crystal; space group; theory; E_f [eV atom⁻¹]
Y5Ru4Ni intermetallic; #123; GGA-PBEsol; -0.28